{"compound": "RuCo2Cu", "space_group": "I-4m2", "system": "(1 0 0) slab, 5.3 Å thick film", "method": "PBEsol", "density of states within about 0.2 eV of the Fermi level [states/eV per atom]": 1.502, "spin polarisation near the Fermi level [%]": -32.69, "largest spin moment on one atom [μB]": 1.788}
{"compound": "Y3PBi2", "space_group": "P-3m1", "system": "(10-10) slab, 14.6 Å thick film", "method": "N12", "density of states within about 0.2 eV of the Fermi level [states/eV per atom]": 0.399}
{"compound": "Rh2NiAl", "space_group": "Fm-3m", "system": "(1 1 0) slab, 4.2 Å thick film", "method": "r2SCAN+SOC", "density of states within about 0.2 eV of the Fermi level [states/eV per atom]": 0.672, "largest spin moment on one atom [μB]": 1.094, "largest orbital moment on one atom, in size [μB]": 0.072}
{"compound": "Ta6Nb", "space_group": "C2/m", "method": "HSE06", "density of states within about 0.2 eV of the Fermi level [states/eV per atom]": 1.096}
{"compound": "SrIrZn2", "space_group": "P63/mmc", "system": "(10-10) slab, 3.7 Å thick film", "method": "PBEsol", "remark": "doubtful", "density of states within about 0.2 eV of the Fermi level [states/eV per atom]": 0.322}
{"compound": "SrZnRhSn2", "space_group": "P4/nmm", "method": "PBEsol", "remark": "doubtful", "density of states within about 0.2 eV of the Fermi level [states/eV per atom]": 0.471}
{"compound": "TaNbSn", "space_group": "I4mm", "system": "(1 0 0) slab, 8.8 Å thick film", "method": "PBEsol", "density of states within about 0.2 eV of the Fermi level [states/eV per atom]": 0.688}
{"compound": "V5Cr", "space_group": "P63/mmc", "system": "(10-10) slab, 4.3 Å thick film", "method": "HSE12s", "density of states within about 0.2 eV of the Fermi level [states/eV per atom]": 1.026}
{"compound": "NbIr", "space_group": "P4/mmm", "method": "HISS", "density of states within about 0.2 eV of the Fermi level [states/eV per atom]": 0.641, "mean Fermi velocity [10⁵ m/s]": 7.485}
{"compound": "Ba2PtGa", "space_group": "R3m", "method": "r2SCAN+D3(BJ)-ATM", "density of states within about 0.2 eV of the Fermi level [states/eV per atom]": 1.043}
{"compound": "ScZr4N5", "space_group": "I4/m", "method": "HSE06", "density of states within about 0.2 eV of the Fermi level [states/eV per atom]": 0.232}
{"compound": "chromia", "system": "slab model of the (010) surface, around 8 angstroms thick, outermost chromium swapped out for vanadium", "method": "MS-B86bl", "density of states within about 0.2 eV of the Fermi level [states/eV per atom]": 0.350, "spin polarisation near the Fermi level [%]": 99.96, "largest spin moment on one atom [μB]": 2.900}
{"compound": "Co4NiAl3", "space_group": "R3m", "system": "(11-20) slab, 5.2 Å thick film", "method": "r2SCAN", "density of states within about 0.2 eV of the Fermi level [states/eV per atom]": 0.620, "spin polarisation near the Fermi level [%]": -36.78, "largest spin moment on one atom [μB]": 2.088}
{"compound": "Zr3FeAl3Si2", "space_group": "P-62m", "method": "r2SCAN", "density of states within about 0.2 eV of the Fermi level [states/eV per atom]": 0.597}
{"compound": "SrZn2Al5", "space_group": "Immm", "system": "(0 1 0) slab, 18.3 Å thick film", "method": "r2SCAN+SOC", "density of states within about 0.2 eV of the Fermi level [states/eV per atom]": 0.332}
{"compound": "rock-salt cadmium oxide", "system": "(0 0 1) slab, 21.2 Å thick film", "method": "LDA", "density of states within about 0.2 eV of the Fermi level [states/eV per atom]": 0.234}
{"compound": "Ca4PdAg", "space_group": "P4/mcc", "system": "(1 1 0) slab, 10.4 Å thick film", "method": "r2SCAN", "density of states within about 0.2 eV of the Fermi level [states/eV per atom]": 0.628}
{"compound": "Zr6PdSe2", "space_group": "P-62m", "system": "(10-10) slab, 19.3 Å thick film", "method": "r2SCAN", "density of states within about 0.2 eV of the Fermi level [states/eV per atom]": 0.807}
{"compound": "Zr2AuGe2", "space_group": "P4/mbm", "system": "(1 0 0) slab, 6.8 Å thick film", "method": "LDA", "density of states within about 0.2 eV of the Fermi level [states/eV per atom]": 0.753}
{"compound": "Ti2VGe6", "space_group": "C222", "system": "(0 0 1) slab, 13.4 Å thick film", "method": "PBEsol", "density of states within about 0.2 eV of the Fermi level [states/eV per atom]": 0.682}
{"compound": "IrGaGe2", "space_group": "Cmcm", "system": "(1 1 0) slab, 7.1 Å thick film", "method": "HSEsol", "density of states within about 0.2 eV of the Fermi level [states/eV per atom]": 0.276}
{"compound": "orthorhombic iron tetraboride", "method": "PBEsol", "density of states within about 0.2 eV of the Fermi level [states/eV per atom]": 0.370}
{"compound": "Fe2GeSi", "space_group": "P4/mmm", "system": "(110) surface, 7.9 Å film", "method": "LDA", "density of states within about 0.2 eV of the Fermi level [states/eV per atom]": 0.889}
{"compound": "TaMoS2Se2", "space_group": "Pmc21", "system": "two-dimensional structure, 1 monolayer", "method": "r2SCAN+D3(BJ)", "density of states within about 0.2 eV of the Fermi level [states/eV per atom]": 0.448}
{"compound": "In3SbTe2", "space_group": "P-3m1", "system": "(10-10) surface, 3.7 Å film", "method": "r2SCAN", "remark": "doubtful", "density of states within about 0.2 eV of the Fermi level [states/eV per atom]": 0.521}
{"compound": "SrNiCuSi", "space_group": "P-6m2", "system": "(11-20) slab, 10.1 Å thick film", "method": "GAM", "density of states within about 0.2 eV of the Fermi level [states/eV per atom]": 0.659}
{"compound": "Mo2Zn", "space_group": "P-3m1", "system": "(10-10) surface, 11.5 Å film", "method": "PBEsol", "density of states within about 0.2 eV of the Fermi level [states/eV per atom]": 0.750}
{"compound": "Mg3PtAu2", "space_group": "P4/mmm", "method": "LDA", "density of states within about 0.2 eV of the Fermi level [states/eV per atom]": 0.321}
{"compound": "Mg6ZnIn2", "space_group": "P-62m", "method": "HSE06", "density of states within about 0.2 eV of the Fermi level [states/eV per atom]": 0.386}
{"compound": "TaSn2", "space_group": "P6222", "system": "(11-20) slab, 6.2 Å thick film", "method": "r2SCAN", "density of states within about 0.2 eV of the Fermi level [states/eV per atom]": 0.870}
{"compound": "LaAuInGa2", "space_group": "Imm2", "system": "(1 0 0) slab, 6.5 Å thick film", "method": "N12", "density of states within about 0.2 eV of the Fermi level [states/eV per atom]": 0.662}
{"compound": "Li2HgHF6", "space_group": "C2/m", "system": "(1 0 0) slab, 5.6 Å thick film", "method": "HSE03+SOC", "density of states within about 0.2 eV of the Fermi level [states/eV per atom]": 0.368}